m-HfO2(-111) with surface hydroxyls present as bridging OH (2.3 nm⁻²) and terminal OH (2.3 nm⁻²), bis(ethylcyclopentadienyl)ruthenium adsorbed on a full inhibitor layer of (dimethylamino)trimethylsilane (bound by SiMe3(NMe2) + H* → SiC3H9* + C2H7N; 3.1 per nm²), less one molecule per cell,, 1.31 nm² surface unit cell, gas-phase pressure of 10 Pa by transition-state theory on ωB97M-V//r2SCAN+rVV10 (remark: not checked against measurements; the reference layer relaxed to a lower form; with estimated vibrations) -> base-10 logarithm of the equilibrium fractional coverage of the intact adsorbate at 250 °C, without reactions -6.4
bare ruthenium(0001), bis(cyclopentadienyl)nickel adsorbed on a full inhibitor layer of (dimethylamino)trimethylsilane (bound by SiMe3(NMe2) → SiC5H14N* + ½ H2; 1.9 per nm²), less one molecule per cell,, 1.57 nm² surface unit cell, gas-phase pressure of 10 Pa by transition-state theory on optB88-vdW//r2SCAN+rVV10 (remark: not checked against measurements; with estimated vibrations) -> base-10 logarithm of the equilibrium fractional coverage of the intact adsorbate at 250 °C, without reactions 0.0